Computed values

We ran optB88-vdW//r²SCAN+rVV10 on an inhibitor layer of aniline (bound by aniline + OH* → C6H6N* + H2O) on OH-terminated wurtzite ZnO(0001) with a bridging hydroxyl density of 5.6 nm⁻² (1.44 nm² surface unit cell) (remark: r2SCAN+rVV10 missed its lab check on layers' densities and losses; the full layer is unfavourable at 200 °C and 100 Pa) and found that its differential reaction energy per molecule between coverages of 4.2 and 4.9 nm⁻² is 0.36 eV and its differential reaction energy per molecule between coverages of 4.9 and 5.5 nm⁻² is 1.39 eV. We ran LDA on Gd-doped wurtzite Al0.75Sc0.25N with Gd on 12.5% of cation sites (fully relaxed, single Al30Sc12Gd6N48 SQS, single domain) (remark: the same calculation in r2SCAN+rVV10 missed its lab check) and found that its piezoelectric tensor component d33 is 28.6 pm/V, its piezoelectric tensor component d31 is -10.9 pm/V, its piezoelectric tensor component d15 is -3.6 pm/V and its effective piezoelectric coefficient d33,f of a clamped film along c is 14.03 pm/V. We ran r²SCAN+rVV10 on a surface Mo atom (bonded to O, H and 10 Mo; 1.2 Å below the adsorbate-free surface's top heavy atom; one of 2 alike) beside reacted SiH3(NMe2) (split into C2H8NSi (on Mo and O) and H (on Mo)) on 0.5 ML O(3-fold hollow)/Mo(110)-(2×1) (adsorbed at a surface density of 0.89 × 10¹⁴ per cm²) (remark: other products may be lower) and found that its Mo–O bond length is 2.05 Å, its Mo–H bond length is 2.06 Å, its shortest Mo-Mo bond distance is 2.61 Å and its maximum bond distance r_max(Mo–Mo) is 3.21 Å. We ran PBEsol ΔSCF on r²SCAN geometries on the V(Ge) defect in alpha-quartz germanium dioxide (charge -2, atom: Ge with 5 O at 1.80 to 1.91 Å and 1 Ge at 2.70 Å, 1.9 Å from the defect) (remark: such values missed their lab check) and found that its Ge 2p binding energy shift with respect to the pristine bulk is -1.64 eV. We ran scalar-relativistic r²SCAN on a single gas-phase pair of neutral Na and Ni atoms (lowest electronic state found, classical scattering, repulsive part of the potential, Ni projectile on a stationary Na target, lab-frame energy) (remark: not checked against measurements) and found that its nuclear stopping cross-section Sn(E) at E = 355 eV is 383 eV Å², its nuclear stopping cross-section Sn(E) at E = 1066 eV is 666 eV Å², its nuclear stopping cross-section Sn(E) at E = 3553 eV is 1050 eV Å² and its nuclear stopping cross-section Sn(E) at E = 10659 eV is 1450 eV Å². We ran PBEsol on rescaled r²SCAN geometries on a free-standing (0001) nanofilm (thickness 2.99 nm) of ruthenium (space group P63/mmc) (at 300 K, for charge transport in the [1-100] direction in a slab of 14 atomic planes) (remark: not checked against measurements) and found that its ballistic conductance per unit width for a Fermi level shift of -0.2 eV is 55.7 G₀/nm, its ballistic conductance per unit width for a Fermi level shift of -0.1 eV is 55.5 G₀/nm, its ballistic conductance per unit width for a Fermi level shift of +0.1 eV is 57.5 G₀/nm and its ballistic conductance per unit width for a Fermi level shift of +0.2 eV is 57.5 G₀/nm. When a Si atom (bonded to 3 H and N) of intact adsorbed SiH3(NiPr2) on bare Si(100), with buckled dimers (p(2×2)) (coverage 0.85 per nm²) is calculated with r²SCAN ΔSCF on r²SCAN+rVV10 geometries (remark: its lab check passed, but had no case like this; at best metastable, as a reacted form is lower), the Si 2p3/2 BE (vs. E_vac of the adsorbate-free surface, one-point calibration to experiment) is 106.41 eV, the binding energy offset of the silicon 2p3/2 photoemission peak from the substrate's own peak is 2.17 eV, the Si 2p3/2 initial-state shift vs. the substrate line is 1.09 eV and the Si 2p3/2 XPS shift due to final-state effects, measured from the substrate's own peak is 1.08 eV. We ran RPBE//r²SCAN+rVV10 on the reaction S(g) → S(surface) on initially unpassivated nickel (111) surface with sulfur adsorbed to an areal density of 19.2 atoms/nm² (surface unit cell of 0.62 nm²) (remark: r2SCAN+rVV10 missed its lab check; a rebuilt layer, which a real surface needn't reach; its electronic state is in doubt) and found that its ΔEr averaged over coverage from 0 to this value is -3.67 eV. We ran r²SCAN+rVV10 on a top Hf atom (originally bonded to 6 F) carrying 1 C2H5 (the surface has 1 F fewer) on amorphous HfF4 (1.39 nm² cell) (remark: one site of one small amorphous model) and found that its Bader atomic charge of Hf is 2.73 e, its Q_Bader(ligands, total) is -0.47 e, its displacement of the Hf atom away from the surface is 0.06 Å, its length of the shortest bond between Hf and a surface atom is 2.06 Å and its number of surface bonds retained by the Hf atom is 4. When an O atom (bonded to 1 Ga and 3 Zn; 3.17 Å from the defect) at an O vacancy (charge 0; the missing O was bonded to 1 In and 2 Zn; nearest metals Zn at 1.7 Å, Zn at 1.7 Å, In at 2.5 Å, Ga at 3.6 Å and Zn at 3.6 Å) in a-InGaZnO4 cooled at a rate of 270 × 10¹² K/s is calculated with HSE06 on r²SCAN geometries (remark: such values missed their lab check; a learned potential made the glass), the C_Q (e²qQ/h) of ¹⁷O is -3.55 MHz. When a surface Ir atom (bonded to 9 Ir, and to Cr of the adsorbate; level with the adsorbate-free surface's top heavy atom; one of 2 alike) beside reacted Cr(CO)6 (split into C4CrO4 (on Ir) and 2 × CO (on Ir)) on bare (111)-oriented iridium surface (adsorbed at a surface density of 0.98 × 10¹⁴ per cm²) is calculated with RPBE ΔSCF on r²SCAN+rVV10 geometries (remark: its lab check passed, but had no case like this; other products may be lower), the binding energy of the Ir 4f7/2 photoemission line (zero at the Fermi level, calibrated using one measured line) is 60.39 eV and the binding energy offset of the iridium 4f7/2 photoemission peak from the substrate's own peak is -0.42 eV. We ran rev-vdW-DF2 on CHCHCHCCH* on Cu(111) (remark: this method missed its lab check) and found that its formation energy ΔEf with respect to gaseous CH4 and H2 is 7.35 eV. We ran r²SCAN on HSE06 geometries on Cr on Si's site in alpha-quartz SiO2 (space group P3221) (charge -1, spin 3/2, about C2 symmetry, nucleus: Cr with 4 O at 1.83 to 1.85 Å, part of the defect and with the most spin) (remark: not checked against measurements) and found that its eQV_zz/h at the ⁵³Cr nucleus is 32.7 MHz. When the reaction HfH3(SH)(g) + e⁻ → HfH3⁺(g) + SH(g) + 2e⁻ is calculated with PBE0-D3(BJ)//ωB97X-D3(BJ) (remark: not checked against measurements), the reaction threshold energy from thermochemistry at 0 K is 11.63 eV. When the gas-phase electron–SiH2FCl collision process yielding the SiH2Cl⁺ fragment ion, a neutral F atom and 2 free electrons is calculated with CCSD(T)//ωB97X-D3(BJ) (remark: not checked against measurements), the reaction threshold energy from thermochemistry at 0 K is 14.48 eV. When the reaction WOI4* → WI4* + O* on W(110) is calculated with r²SCAN+rVV10//rev-vdW-DF2 (remark: the same calculation in rev-vdW-DF2 missed its lab check; no saddle, as the path falls straight to the products; a reactant or product has no intact minimum; further bonds break past the saddle), the apparent activation energy along the proposed path, relative to the reactant in the gas phase is -8.19 eV.